| crystal | system | theory | remark | result |
|---|---|---|---|---|
| amorphous InGaZnO4 | O atom (bonded to 2 In, 1 Ga and 1 Zn; to 2 In and 2 Ga without the defect; 2.44 Å from the defect) at an O vacancy holding two H (charge 0; as two H on metals; the missing O was bonded to 1 In and 2 Ga; nearest metals Ga at 2.0 Å, Ga at 2.0 Å, In at 2.4 Å, Zn at 2.9 Å and Zn at 3.0 Å) | HSE06 on r²SCAN geometries | such values missed their lab check; a learned potential made the glass | quadrupole coupling C_Q of ¹⁷O 4.43 MHz |
| amorphous indium gallium zinc oxide with an atomic ratio of In:Ga:Zn = 3:1:2 | O atom (bonded to 3 In; 3.48 Å from the defect) at interstitial H (charge +1; as a hydroxyl; nearest metals Zn at 2.3 Å, Zn at 2.3 Å, In at 2.6 Å, In at 2.9 Å and In at 3.0 Å) | r2SCAN | such values missed their lab check; a learned potential made the glass | quadrupole coupling C_Q of ¹⁷O 4.40 MHz; field-gradient asymmetry η 0.66 |